Calculated properties

r2SCAN run on In₃AlGa₂N₆ (P1, #1) finished: crystallographic density D_x = 6.236 g/cm^3, mean nearest-neighbor separation = 1.973 Å, cell parameter a = 5.787 Å, unit-cell parameter b = 5.791 Å, c-axis lattice parameter = 5.794 Å, mean bond length at the Al site for 4-fold coordination = 1.920 Å
HSE06 run on BiRb₆AsS₈ (P4̄3m, #215) finished: crystallographic density D_x = 3.273 g/cm^3, mean nearest-neighbor separation = 2.691 Å, cell parameter a = 8.115 Å, mean bond length at the Bi site for 4-fold coordination = 2.447 Å, mean bond length at the As site for 4-fold coordination = 2.184 Å
r²SCAN+rVV10 run on W₂VMoSe₈ (P2, #3) finished: crystallographic density D_x = 7.418 g/cm^3, mean nearest-neighbor separation = 2.468 Å, cell parameter a = 5.826 Å, unit-cell parameter b = 6.825 Å, c-axis lattice parameter = 6.460 Å, angle β between the conventional lattice vectors a and c = 92.37 °
r2SCAN run on Zn₂AlBa₁₂ (I4/m, #87) finished: crystallographic density D_x = 3.873 g/cm^3, mean nearest-neighbor separation = 3.512 Å, cell parameter a = 11.02 Å, c-axis lattice parameter = 12.74 Å, mean bond length at the Al site for 8-fold coordination = 3.519 Å, mean bond length at the Zn site for 8-fold coordination = 3.511 Å
r2SCAN run on Ga₃AlCo₂ (Pn3̄m, #224) finished: crystallographic density D_x = 6.699 g/cm^3, mean nearest-neighbor separation = 2.424 Å, cell parameter a = 5.599 Å, mean bond length at the Al site for 4-fold coordination = 2.424 Å, mean bond length at the Ga site for 4-fold coordination = 2.424 Å
HSE06 run on AuNa₅BrCl₃ (Cm, #8) finished: crystallographic density D_x = 3.370 g/cm^3, mean nearest-neighbor separation = 2.841 Å, cell parameter a = 13.67 Å, unit-cell parameter b = 4.065 Å, c-axis lattice parameter = 10.17 Å, angle β between the conventional lattice vectors a and c = 119.7 °
r2SCAN run on In₂AlGa₂As₄Bi (C222₁, #20) finished: crystallographic density D_x = 5.610 g/cm^3, mean nearest-neighbor separation = 2.544 Å, cell parameter a = 5.976 Å, unit-cell parameter b = 30.02 Å, c-axis lattice parameter = 5.972 Å, mean bond length at the Al site for 4-fold coordination = 2.593 Å
PBEsol run on La₆SbBiAs₄ (C2, #5) finished: crystallographic density D_x = 6.665 g/cm^3, mean nearest-neighbor separation = 3.064 Å, cell parameter a = 7.664 Å, unit-cell parameter b = 13.24 Å, c-axis lattice parameter = 7.622 Å, angle β between the conventional lattice vectors a and c = 109.4 °
r2SCAN run on Ba2SrMgSi2 (Pmc21) finished: crystallographic density D_x = 3.837 g/cm^3, mean nearest-neighbor separation = 3.141 Å, cell parameter a = 4.979 Å, unit-cell parameter b = 9.226 Å, c-axis lattice parameter = 8.343 Å, mean bond length at the Sr site for 4-fold coordination = 3.166 Å
r2SCAN run on Al₂InScCu₄Se₈ (Amm2, #38) finished: crystallographic density D_x = 4.975 g/cm^3, mean nearest-neighbor separation = 2.432 Å, cell parameter a = 8.098 Å, unit-cell parameter b = 8.097 Å, c-axis lattice parameter = 11.19 Å, mean bond length at the Sc site for 4-fold coordination = 2.589 Å
PBEsol run on RhPt₅Ce₂B₂ (I4/mmm, #139) finished: crystallographic density D_x = 14.32 g/cm^3, mean nearest-neighbor separation = 2.328 Å, cell parameter a = 6.116 Å, c-axis lattice parameter = 8.555 Å, mean bond length at the Rh site for 2-fold coordination = 2.135 Å, mean bond length at the Pt site for 2-fold coordination = 2.159 Å
PBEsol run on PbCo₁₁Si₄ (Pm3̄m, #221) finished: crystallographic density D_x = 8.980 g/cm^3, mean nearest-neighbor separation = 2.387 Å, cell parameter a = 5.635 Å, mean bond length at the Si site for 8-fold coordination = 2.442 Å, mean bond length at the Pb site for 8-fold coordination = 2.548 Å
r2SCAN run on HgAgCuSiSe₂Te₂ (Aem2, #39) finished: crystallographic density D_x = 6.277 g/cm^3, mean nearest-neighbor separation = 2.485 Å, cell parameter a = 8.774 Å, unit-cell parameter b = 8.653 Å, c-axis lattice parameter = 11.34 Å, mean bond length at the Cu site for 4-fold coordination = 2.510 Å
r2SCAN run on Ta2NbCo2Cu (I4/mmm) finished: crystallographic density D_x = 12.42 g/cm^3, mean nearest-neighbor separation = 2.656 Å, cell parameter a = 3.917 Å, c-axis lattice parameter = 22.17 Å, mean bond length at the Ta site for 12-fold coordination = 2.713 Å, mean bond length at the Nb site for 12-fold coordination = 2.731 Å
r2SCAN run on ZrTi5NbBi (Amm2) finished: crystallographic density D_x = 6.994 g/cm^3, mean nearest-neighbor separation = 2.786 Å, cell parameter a = 4.552 Å, unit-cell parameter b = 6.916 Å, c-axis lattice parameter = 9.540 Å, mean bond length at the Ti site for 10-fold coordination = 2.942 Å
HSE06 run on MgCuP₂O₇ (C2/c, #15) finished: crystallographic density D_x = 3.660 g/cm^3, mean nearest-neighbor separation = 1.604 Å, cell parameter a = 9.571 Å, unit-cell parameter b = 8.208 Å, c-axis lattice parameter = 6.660 Å, angle β between the conventional lattice vectors a and c = 114.8 °